First-principles data

With DFT (r2SCAN), we obtain for Ag on C's site in 3C-SiC [F-43m] (charge +3) an isotropic on-site force constant of Ag of 13.3 eV/Å².